Simulation summary

B on Mg's site in MgZn7Se8 (F-43m) (an ordered alloy) was studied in r2SCAN, where its distance from the B atom to its nearest neighbour, Se (charge +1) equals 2.13 Å and its displacement of the B atom from the lattice site (charge +1) equals 0.01 Å.